Calculated properties

Calculations on an O atom (neighbours In at 2.07 Å (which has 5 O), In at 2.12 Å (5 O), In at 2.17 Å (6 O), In at 2.29 Å (5 O); 2.72 Å from the defect) at interstitial H (charge -1; as H on metal; nearest metals In at 1.7 Å, In at 3.1 Å, In at 3.1 Å, In at 3.2 Å and In at 3.5 Å) in In2O3 in the amorphous state with LAK on r2SCAN geometries (remark: such values missed their lab check; a learned potential made the glass; usually not the lowest form at this charge; includes a lasting rearrangement of the glass) yield a quadrupole coupling C_Q of ¹⁷O of -2.92 MHz and a field-gradient asymmetry η of 0.22. Calculations on an ordered monolayer of the alcohol C8H18O (R-OH → RO* + ½ H2, R = octyl) on adsorbate-free Ag(111) surface (Γ = 4.63 molecules nm⁻², 1/cell) with rev-vdW-DF2 (remark: not checked against measurements) yield a reaction energy per molecule (from the uncoated surface and the gas, negative if favourable) of -0.37 eV, a reaction energy per area (from the uncoated surface and the gas, negative if favourable) of -1.7 eV/nm² and a work function of the uncoated surface of 4.77 eV. With HSE, we obtain for C on B's site next to a vacancy of N in h-BN (P63/mmc) (at the measured lattice, charge -1, spin 1/2, about C1 symmetry, nucleus: B with 3 N at 1.46 to 1.56 Å, 3.03 Å from the atom with the most spin) (remark: this charge is never the stable one; in a test radical the isotropic part was over 25% off the all-electron value) an isotropic ¹¹B hyperfine coupling a of -1.28 MHz and an axial ¹¹B hyperfine coupling b (A∥ = a + 2b) of 0.94 MHz. Calculations on Pd on Sn's site in rutile SnO2 (P42/mnm) (charge -1, spin 1/2, about C2h symmetry, nucleus: Sn with 6 O at 2.00 to 2.08 Å, 3.19 Å from the atom with the most spin, mean of 2 alike) with HSE (remark: the isotropic part lacks core polarization) yield an isotropic ¹¹⁹Sn hyperfine coupling a of 92.1 MHz and an axial ¹¹⁹Sn hyperfine coupling b (A∥ = a + 2b) of -5.70 MHz. Calculations on an O atom (bonded to 3 In and 1 Zn; 3.44 Å from the defect) at interstitial H (charge -1; as H on metal; nearest metals Zn at 1.6 Å, Zn at 1.8 Å, Zn at 2.5 Å, In at 2.9 Å and Zn at 3.3 Å) in amorphous InZnO_x (In/Zn = 1/2) with HSE06 on r2SCAN geometries (remark: such values missed their lab check; a learned potential made the glass; usually not the lowest form at this charge) yield a quadrupole coupling C_Q of ¹⁷O of 1.66 MHz. With harmonic transition-state theory on optB88-vdW//rev-vdW-DF2, we obtain for HCOOH* to HCO* + OH* conversion on an acac-precovered Ir(111) surface (1.9 acac per nm²) (1.61 nm² cell, acac: acetylacetonate) (remark: the same calculation in rev-vdW-DF2 missed its lab check on clean surfaces' barriers; any barrier to entering the layer is left out) a log10 of the reaction probability per collision from the gas (300 °C, if the layer doesn't block it) of -0.6. Calculations on the band of the rock of CH3 bonded to Si (mixed with the antisymmetric Si-C stretch of CH3 bonded to Si; the 3rd highest in wavenumber of 3 such; 2 modes per cell) at the reacting site before the step O-SiMe3* + SiCl4 → O-SiCl3* + SiMe3Cl (earlier: SiMe3(NMe2) binds at O-H and loses NMe2 as HNMe2) on hydroxylated (101) face of α-cristobalite SiO2 with 4.9 OH nm⁻² present as single silanols (1.6 nm² per periodic cell) with GGA-PBEsol (remark: such values missed their lab check in r2SCAN+rVV10; less sure, as it couples to atoms that were held) yield a harmonic wavenumber (intensity-weighted mean) of 641 cm-1. With G0W0@ωB97X-D3(BJ)//ωB97X-D3(BJ), we obtain for gaseous VCp2 (name: bis(cyclopentadienyl)vanadium) (remark: not checked against measurements) a binding energy of occupied level 7 (counted from the highest, with levels of like energy grouped) of 12.5 eV, a binding energy of occupied level 8 (counted from the highest, with levels of like energy grouped) of 13.0 eV, a binding energy of occupied level 9 (counted from the highest, with levels of like energy grouped) of 13.5 eV, a binding energy of occupied level 10 (counted from the highest, with levels of like energy grouped) of 13.7 eV, a binding energy of occupied level 11 (counted from the highest, with levels of like energy grouped) of 17.4 eV and a binding energy of occupied level 12 (counted from the highest, with levels of like energy grouped) of 17.8 eV. Calculations on the gas-phase dissociative electron attachment e⁻ + V(OH)(OEt)3 → V(OH)(OEt)2⁻ + OEt with ωB97M-V//ωB97X-D3(BJ) (remark: not checked against measurements; a structure keeps a stray imaginary mode) yield a thermochemical threshold energy at 0 K of 2.47 eV. With r2SCAN ΔSCF, we obtain for a Zn atom (neighbours O at 2.06, 2.07, 2.09 and 2.29 Å; H at 1.74 Å; nearest metal Zn at 2.78 Å; 1.74 Å from the defect) at an O vacancy with one H 2.3 Å away (charge -1; as H on metal; the missing O was bonded to 1 In and 3 Zn; the metals nearest to the vacant site are In at 1.9 Å, Zn at 2.0 Å, Zn at 2.2 Å, Zn at 2.2 Å and In at 3.0 Å) in amorphous InZnO_x (In/Zn = 1/1) (remark: not checked against measurements; a learned potential made the glass; it may ionize in a larger cell; metals trap two of the electrons, and in HSE06 such forms are almost never as stable as charge +1; without the cell's charged background, about 0.2 eV higher per unit of positive charge) a core-level Zn 2p binding-energy shift (relative to its element's mean in the defect-free film) of 0.06 eV. With r2SCAN on HSE06 geometries, we obtain for the N_O-V_O complex in tetragonal GeO2 (charge 0, spin 1/2, about C2v symmetry, nucleus: Ge with 5 O at 1.83 to 1.87 Å, with the most spin) (remark: this charge is never the stable one; the isotropic part lacks core polarization) an isotropic ⁷³Ge hyperfine coupling a of -155 MHz and an axial ⁷³Ge hyperfine coupling b (A∥ = a + 2b) of -5.03 MHz. Calculations on Ti on Y's site in cubic Y2O3 (Ia-3) (on the Y site with 6 O neighbours at a mean 2.28 Å, net spin 1 μB at charge +2 and 0 μB at charge +1, in a metastable form at charge +1) with DD-r2SCAN yield a mass-weighted displacement ΔQ between the charge states (+2/+1) of 3.75 amu^½ Å and a largest displacement of an atom between the charge states (+2/+1) of 0.49 Å. Calculations on the removal of one surface atom as SrBr2(g) on initially clean SrO-terminated tetragonal SrTiO3(001) slab with 5.0 HBr per square nanometre adsorbed (1.21 nm² slab cell) with RPBE//r2SCAN+rVV10 (remark: not checked against measurements; a rebuilt layer, which a real surface needn't reach; an upper bound) yield a removal energy (at the easiest site found, with any ligands taken from the surface) of 2.16 eV. Calculations on the gas-phase dissociative electron attachment e⁻ + CrO2(OEt)2 → CrO(OEt)2 + O⁻ with r2SCAN-D4//ωB97X-D3(BJ) (remark: not checked against measurements; the double hybrid and the other functionals disagree) yield a thermochemical threshold energy at 0 K of 3.84 eV. Calculations on CHNH adsorbed on the Al/Cu-terminated (001) surface of η2-CuAl, indexed with b < c < a with RPBE//rev-vdW-DF2 (remark: the same calculation in rev-vdW-DF2 missed its lab check) yield a formation energy (against CH4(g), NH3(g) and H2(g)) of 1.49 eV. Calculations on an O atom (of a hydroxyl; neighbours Ga at 1.88 Å (which has 4 O), In at 2.17 Å (5 O); H at 0.983 Å; 0.98 Å from the defect) at an O vacancy holding two H (charge +2; as one H on metal and a hydroxyl; the missing O was bonded to 1 In and 2 Ga; nearest metals Ga at 1.9 Å, In at 1.9 Å, Ga at 3.1 Å, Ga at 3.2 Å and Ga at 3.6 Å) in amorphous 2:3:1 indium-gallium-zinc oxide with LAK on r2SCAN geometries (remark: such values missed their lab check; a learned potential made the glass; includes a lasting rearrangement of the glass) yield a quadrupole coupling C_Q of ¹⁷O of 7.08 MHz and a field-gradient asymmetry η of 0.67.